Computed values

crystal, space group, case, method, cell volume per atom [Å³ per atom]
monoclinic ordered GeS0.25Se0.75, Pm, 2 GPa, rev-vdW-DF2, 22
tetragonal TlLi3H8N4, I-4, -, PET-MAD-S 1.6 (machine-learned potential), 11